Calculated properties

clean rutile SnO2(110), ordered monolayer of the phosphonic acid C12H24F3O3P (R-PO(OH)2 → RPO3H* + H*, R = 12,12,12-trifluorododecyl, H* on a surface anion), 2.33 × 10¹⁴ molecules/cm², 1 per cell
functional: optB88-vdW on rev-vdW-DF2 geometries
remark: this kind of calculation missed its lab check; sensitive to the slab's thickness; such changes were mostly too negative; protons moved, so the layer isn't quite the equation's product
change in work function on coating (the step in the vacuum level, with no band bending): -0.89 eV

bare WC(0001), ending in W, ordered monolayer of the phosphonic acid C4H11O3P (R-PO(OH)2 → RPO3H* + ½ H2, R = butyl), 3.9 × 10¹⁴ molecules/cm², 2 per cell
functional: BEEF-vdW on rev-vdW-DF2 geometries
remark: this kind of calculation missed its lab check; such changes were mostly too negative
change in work function on coating: -2.64 eV

clean (-111) surface of monoclinic ZrO2, ordered monolayer of the thiol C12H23F3S (R-SH → RS* + H*, R = 12,12,12-trifluorododecyl, H* on a surface anion), 4.51 × 10¹⁴ molecules/cm², 2 per cell
functional: BEEF-vdW on rev-vdW-DF2 geometries
remark: this kind of calculation missed its lab check; such changes were mostly too negative; protons moved, so the layer isn't quite the equation's product
change in work function on coating (the step in the vacuum level, with no band bending): 0.97 eV

clean β-Ga2O3 (010) surface, ordered monolayer of C6H6O (R-OH → RO* + H*, R = phenyl, H* on a surface anion), 2.91 × 10¹⁴ molecules/cm², 2 per cell
functional: optB88-vdW on rev-vdW-DF2 geometries
remark: this kind of calculation missed its lab check; such changes were mostly too negative
change in work function on coating (the step in the vacuum level, with no band bending): -1.01 eV

pristine Ag(111), ordered monolayer of the thiol C11H25NS (R-SH → RS* + ½ H2, R = 11-aminoundecyl), 4.63 × 10¹⁴ molecules/cm², 1 per cell
functional: rev-vdW-DF2
remark: this kind of calculation missed its lab check; without the metal adatoms that real thiolates bind; such changes were mostly too negative
change in work function on coating: -1.07 eV

pristine Re(0001), ordered monolayer of the carboxylic acid C9H18O2 (R-COOH → RCOO* + ½ H2, R = octyl), 3.81 × 10¹⁴ molecules/cm², 1 per cell
functional: BEEF-vdW on rev-vdW-DF2 geometries
remark: this kind of calculation missed its lab check; such changes were mostly too negative
change in work function on coating: -1.54 eV

bare hexagonal La2O3(0001), ordered monolayer of the amine C12H27N (R-NH2 → RNH2*, R = dodecyl), 3.74 molecules per nm², 2 per cell
functional: r2SCAN+rVV10 on rev-vdW-DF2 geometries
remark: this kind of calculation missed its lab check; such changes were mostly too negative
change in work function on coating (the step in the vacuum level, with no band bending): -1.11 eV

pristine Al(111), ordered monolayer of the carboxylic acid C13H10O2 (R-COOH → RCOO* + ½ H2, R = biphenyl-4-yl), 4.15 × 10¹⁴ molecules/cm², 2 per cell
functional: optB88-vdW on rev-vdW-DF2 geometries
remark: this kind of calculation missed its lab check; such changes were mostly too negative; noisy by about 0.05 eV; a thicker slab binds a little more weakly
change in work function on coating: -1.38 eV

pristine Rh(111), ordered monolayer of the amine C4H11N (R-NH2 → RNH2*, R = butyl), 4.02 × 10¹⁴ molecules/cm², 1 per cell
functional: r2SCAN+rVV10 on rev-vdW-DF2 geometries
remark: this kind of calculation missed its lab check; such changes were mostly too negative
change in work function on coating: -2.89 eV

bare GaN(10-10), ordered monolayer of the phosphonic acid C11H25O3P (R-PO(OH)2 → RPO3H* + H*, R = undecyl, H* on a surface anion), 4.06 molecules per nm², 2 per cell
functional: optB88-vdW on rev-vdW-DF2 geometries
remark: this kind of calculation missed its lab check; such changes were mostly too negative; protons moved, so the layer isn't quite the equation's product
change in work function on coating (the step in the vacuum level, with no band bending): 0.51 eV

bare RuAl(110), ordered monolayer of the phosphonic acid C11H26NO3P (R-PO(OH)2 → RPO3H* + ½ H2, R = 11-aminoundecyl), 3.19 molecules per nm², 2 per cell
functional: optB88-vdW on rev-vdW-DF2 geometries
remark: this kind of calculation missed its lab check; r2SCAN+rVV10's magnetism here may be an artefact; such changes were mostly too negative; noisy by about 0.05 eV
change in work function on coating: -1.72 eV

pristine Pd(111), ordered monolayer of the phosphonic acid C4H11O3P (R-PO(OH)2 → RPO3H* + ½ H2, R = butyl), 4.36 × 10¹⁴ molecules/cm², 2 per cell
functional: rev-vdW-DF2
remark: this kind of calculation missed its lab check; r2SCAN+rVV10's magnetism here may be an artefact; such changes were mostly too negative
change in work function on coating: -1.23 eV

OH-terminated 4H-SiC(0001), one OH per outermost Si atom, ordered monolayer of the aminosilane C14H16F17NSi (O-H* + R-SiMe2(NMe2) → O-SiMe2R* + HNMe2, R = 1H,1H,2H,2H-perfluorodecyl), 2.44 × 10¹⁴ molecules/cm², 1 per cell
functional: rev-vdW-DF2
remark: this kind of calculation missed its lab check; on the hexagonally stacked one of this polytype's two terraces; such changes were mostly too negative; the uncoated slab has two close forms, which differ in work function
change in work function on coating (the step in the vacuum level, with no band bending): 0.46 eV

pristine Pt(111), ordered monolayer of the amine C12H27N (R-NH2 → RNH2*, R = dodecyl), 3.75 × 10¹⁴ molecules/cm², 1 per cell
functional: rev-vdW-DF2
remark: this kind of calculation missed its lab check; such changes were mostly too negative
change in work function on coating: -3.16 eV

bare monoclinic HfO2(001), ordered monolayer of the carboxylic acid C13H23F3O2 (R-COOH → RCOO* + H*, R = 12,12,12-trifluorododecyl, H* on a surface anion), 2.53 molecules per nm², 2 per cell
functional: optB88-vdW on rev-vdW-DF2 geometries
remark: this kind of calculation missed its lab check; such changes were mostly too negative; the surface may rebuild to a lower form; includes a rearrangement of the surface
change in work function on coating (the step in the vacuum level, with no band bending): -0.64 eV

bare Ru(10-10), ordered monolayer of the thiol C12H26S (R-SH → RS* + ½ H2, R = dodecyl), 4.36 molecules per nm², 1 per cell
functional: r2SCAN+rVV10 on rev-vdW-DF2 geometries
remark: this kind of calculation missed its lab check; such changes were mostly too negative
change in work function on coating: -1.01 eV

pristine Co(0001), ordered monolayer of the phosphonic acid C12H24F3O3P (R-PO(OH)2 → RPO3H* + ½ H2, R = 12,12,12-trifluorododecyl), 3.81 × 10¹⁴ molecules/cm², 1 per cell
functional: rev-vdW-DF2
remark: this kind of calculation missed its lab check; such changes were mostly too negative
change in work function on coating: -0.17 eV

unmodified AlN (10-10) surface, ordered monolayer of the thiol C12H23F3S (R-SH → RS* + H*, R = 12,12,12-trifluorododecyl, H* on a surface anion), 3.24 × 10¹⁴ molecules/cm², 1 per cell
functional: rev-vdW-DF2
remark: this kind of calculation missed its lab check; such changes were mostly too negative
change in work function on coating (the step in the vacuum level, with no band bending): -0.02 eV

bare CoSi2(111), ending in a Si-Co-Si trilayer, ordered monolayer of the thiol C4H10S (R-SH → RS* + ½ H2, R = butyl), 3.28 molecules per nm², 2 per cell
functional: optB88-vdW on rev-vdW-DF2 geometries
remark: this kind of calculation missed its lab check; such changes were mostly too negative; noisy by about 0.05 eV
change in work function on coating: -1.48 eV

unmodified MgO (100) surface, ordered monolayer of the phosphonic acid C4H11O3P (R-PO(OH)2 → RPO3H* + H*, R = butyl, H* on a surface anion), 4.55 × 10¹⁴ molecules/cm², 2 per cell
functional: BEEF-vdW on rev-vdW-DF2 geometries
remark: this kind of calculation missed its lab check; such changes were mostly too negative; protons moved, so the layer isn't quite the equation's product; the molecules pull a cation off the surface, and may etch it
change in work function on coating (the step in the vacuum level, with no band bending): -0.58 eV

bare α-Al2O3(0001), ordered monolayer of the phosphonic acid C11H26NO3P (R-PO(OH)2 → RPO3H* + H*, R = 11-aminoundecyl, H* on a surface anion), 2.56 molecules per nm², 1 per cell
functional: optB88-vdW on rev-vdW-DF2 geometries
remark: this kind of calculation missed its lab check; such changes were mostly too negative; protons moved, so the layer isn't quite the equation's product; includes a rearrangement of the surface
change in work function on coating (the step in the vacuum level, with no band bending): -0.12 eV

pristine Ir(111), ordered monolayer of the carboxylic acid C12H24O3 (R-COOH → RCOO* + ½ H2, R = 11-hydroxyundecyl), 5.24 × 10¹⁴ molecules/cm², 1 per cell
functional: r2SCAN+rVV10 on rev-vdW-DF2 geometries
remark: this kind of calculation missed its lab check; such changes were mostly too negative
change in work function on coating: -1.97 eV

unmodified TiN (100) surface, ordered monolayer of the thiol C6H5F9S (R-SH → RS* + ½ H2, R = 1H,1H,2H,2H-perfluorohexyl), 3.2 × 10¹⁴ molecules/cm², 2 per cell
functional: r2SCAN+rVV10 on rev-vdW-DF2 geometries
remark: this kind of calculation missed its lab check; such changes were mostly too negative
change in work function on coating: 2.18 eV

unmodified NiAl (110) surface, ordered monolayer of the phosphonic acid C18H39O3P (R-PO(OH)2 → RPO3H* + ½ H2, R = octadecyl), 4.33 × 10¹⁴ molecules/cm², 1 per cell
functional: BEEF-vdW on rev-vdW-DF2 geometries
remark: this kind of calculation missed its lab check; such changes were mostly too negative
change in work function on coating: -1.87 eV

bare wurtzite ZnO(10-10), ordered monolayer of the carboxylic acid C13H23F3O2 (R-COOH → RCOO* + H*, R = 12,12,12-trifluorododecyl, H* on a surface anion), 3.98 molecules per nm², 2 per cell
functional: rev-vdW-DF2
remark: this kind of calculation missed its lab check; such changes were mostly too negative
change in work function on coating (the step in the vacuum level, with no band bending): 0.63 eV

clean rutile TiO2(110), ordered monolayer of the alcohol C10H5F17O (R-OH → RO* + H*, R = 1H,1H,2H,2H-perfluorodecyl, H* on a surface anion), 2.09 × 10¹⁴ molecules/cm², 2 per cell
functional: optB88-vdW on rev-vdW-DF2 geometries
remark: this kind of calculation missed its lab check; sensitive to the slab's thickness; such changes were mostly too negative
change in work function on coating (the step in the vacuum level, with no band bending): -0.73 eV

unmodified TiC (100) surface, ordered monolayer of the carboxylic acid C5H10O2 (R-COOH → RCOO* + ½ H2, R = butyl), 4.29 × 10¹⁴ molecules/cm², 2 per cell
functional: BEEF-vdW on rev-vdW-DF2 geometries
remark: this kind of calculation missed its lab check; such changes were mostly too negative
change in work function on coating: -0.23 eV

pristine Ni(111), ordered monolayer of the thiol C11H24S (R-SH → RS* + ½ H2, R = undecyl), 5.5 × 10¹⁴ molecules/cm², 2 per cell
functional: rev-vdW-DF2
remark: this kind of calculation missed its lab check; such changes were mostly too negative
change in work function on coating: -1.90 eV

clean rutile GeO2(110), ordered monolayer of the sulfonic acid C8H18O3S (R-SO3H → RSO3* + H*, R = octyl, H* on a surface anion), 2.8 × 10¹⁴ molecules/cm², 1 per cell
functional: r2SCAN+rVV10 on rev-vdW-DF2 geometries
remark: this kind of calculation missed its lab check; sensitive to the slab's thickness; such changes were mostly too negative
change in work function on coating (the step in the vacuum level, with no band bending): -1.92 eV

pristine Nb(110), ordered monolayer of the carboxylic acid C9H18O2 (R-COOH → RCOO* + ½ H2, R = octyl), 3.72 × 10¹⁴ molecules/cm², 2 per cell
functional: optB88-vdW on rev-vdW-DF2 geometries
remark: this kind of calculation missed its lab check; such changes were mostly too negative; noisy by about 0.05 eV; a carboxylate has bent over, and binds through its carbon too
change in work function on coating: -0.97 eV

pristine Ta(110), ordered monolayer of the alkyne C12H5F17 (R-C≡CH → RCC* + ½ H2, R = 1H,1H,2H,2H-perfluorodecyl), 2.61 × 10¹⁴ molecules/cm², 1 per cell
functional: BEEF-vdW on rev-vdW-DF2 geometries
remark: this kind of calculation missed its lab check; such changes were mostly too negative
change in work function on coating: 0.01 eV

pristine W(110), ordered monolayer of the thiol C18H38S (R-SH → RS* + ½ H2, R = octadecyl), 4.04 × 10¹⁴ molecules/cm², 2 per cell
functional: optB88-vdW on rev-vdW-DF2 geometries
remark: this kind of calculation missed its lab check; such changes were mostly too negative; noisy by about 0.05 eV
change in work function on coating: -2.13 eV